Calculated properties

ordered In0.5Al0.5N(100) surface (space group Pna2_1, #33), 14.4 Å thick layer
functional: PBE+D3(BJ)
ionization potential (IP): 5.23 eV